Simulation summary

RPBE run on Co2Zr4N (100) in Fd-3m, slab: large finished: DFT-RPBE adsorption energy E_ads of O = -2.67 eV
derived from HSE06, and from the study of a defect (r2SCAN, against HSE06's band edges) run on CaFe2O4-type strontium indate, indium-site cobalt (Co_{In}) finished: energy separation between the cobalt acceptor level and the closer band edge = 0.87 eV
r2SCAN run on FePt2Cu in I4/mmm, (213) surface finished: surface formation energy = 2.12 J m-2
r2SCAN run on AlFe3Mn4 in R-3m finished: formation energy from the elements = 0.05 eV atom⁻¹